Calculated properties

- Al2Ga2SnO8 (C2/m): MACE-MPA-0 (machine-learned potential) B_0 153 GPa
- C4Cr2HfTa (P2/m): PBEsol (remark: not the ground state) B_0 264 GPa
- AuCu2Mg (I-4m2): PBEsol B_0 123 GPa
- Ge6SiSn5 (P3m1): GFN1-xTB (tight binding) B_0 62 GPa